{"formula": "hexagonal Al₄SiC₄", "xc": "r²SCANh", "ΔE_f [eV/atom]": -0.20}
{"formula": "HfZr₃BN₃", "sg": "Pm3̄m, cubic", "xc": "DFT-r2SCAN", "ΔE_f [eV/atom]": -1.65}
{"formula": "NdMn₄Si₂", "sg": "Cmmm, orthorhombic", "xc": "DFT-r2SCAN", "ΔE_f [eV/atom]": -0.42}
{"formula": "Hg₁₆Cd₁₅MoO₁₆Se₁₆", "sg": "P1, triclinic", "xc": "DFT-r2SCAN", "ΔE_f [eV/atom]": -0.63}
{"formula": "ZnBeTe2", "sg": "P-4m2", "xc": "DFT-r2SCAN", "ΔE_f [eV/atom]": -0.50}
{"formula": "CoNi₆Cu", "sg": "R3̄m, rhombohedral", "xc": "DFT-r2SCAN", "ΔE_f [eV/atom]": 0.02}
{"formula": "Hf20Ag3Sn12Bi", "sg": "P-31m", "xc": "DFT-r2SCAN", "ΔE_f [eV/atom]": -0.38}
{"formula": "La₈Hf₁₅Ir₁₆Au", "sg": "P4̄m2, tetragonal", "xc": "DFT-r2SCAN", "ΔE_f [eV/atom]": -0.88}